rev-vdW-DF2 with HSE06 band edges gives a W_Al center in ordered In₀.₂₅Al₀.₇₅P (P4̄3m, no. 215) (atomically ordered alloy, each species in equilibrium with its pure elemental phase) (remark: not checked against measurements) a formation energy with Fermi level in mid gap of 3.65 eV and a most stable charge with Fermi level in mid gap of 1 e.
rev-vdW-DF2 with HSE06 band edges gives a Ca_Zn center in ordered Mg₀.₅Zn₀.₅Se (P4̄m2, no. 115) (atomically ordered alloy, each species in equilibrium with its pure elemental phase) (remark: not converged with the cell's size; not checked against measurements) a formation energy with Fermi level in mid gap of -1.72 eV and a most stable charge with Fermi level in mid gap of 0.00 e.
r2SCAN+rVV10 with HSE06 band edges predicts that interstitial C in Bi3SbTe6 (R-3m) (an ordered alloy, with the pure elements as reservoirs) (remark: a lower state may be missing; not checked against measurements) has a formation energy with Fermi level in mid gap of 4.10 eV and a most stable charge with Fermi level in mid gap of -2 e.
DFT-HSE06 predicts that a Ruᵢ center in rhombohedral BaTiO₃ (R3m, no. 160) (Δμi = 0 for all elements, relative to the elemental phases) (remark: a lower state may be missing; a hybrid suits this metal reservoir poorly; not checked against measurements) has a formation energy with Fermi level in mid gap of 4.01 eV, a most stable charge with Fermi level in mid gap of 3 e, a formation energy with Fermi level at valence band top (charge +5) of -3.51 eV, a formation energy with Fermi level at valence band top (charge +4) of -3.30 eV, a formation energy with Fermi level at valence band top (charge +3) of -2.23 eV and a formation energy with Fermi level at valence band top (charge +2) of -0.10 eV.